Computed values

BEEF-vdW on rev-vdW-DF2 geometries predicts that an ordered monolayer of the amine C18H39N (R-NH2 → RNH2*, R = octadecyl) on bare Co(0001) (4.76 molecules per nm², 1 per cell) (remark: not checked against measurements; uncertain by about 0.2 μB) has a change in the ferromagnetic slab's spin moment on coating of -0.3 μB per molecule.